First-principles data

HSE06-D3(BJ)//r2SCAN+rVV10 predicts that the etch step (*O)3SiF + HF(g) → (*O)2SiF2 + *OH (HF breaking the Si-O back bond, with a neighbouring group of the surface as the proton's relay) on a-SiO2 surface, OH coverage 4.1 nm⁻² (one Si at the site coordinated before the step to F at 1.58 Å and O at 1.60, 1.61 and 1.63 Å, 1.45 nm² simulation cell) (remark: r2SCAN+rVV10 missed its lab check on barriers; one patch of a glass that a learned potential made; one site of one small amorphous model; the reference surface relaxed to a lower form; the surface is metastable, as it has a lower form) has an intrinsic activation energy (relative to the adsorbed reactant) of 0.97 eV, a TS energy relative to separated reactants of 0.44 eV and a reverse activation energy of 1.77 eV.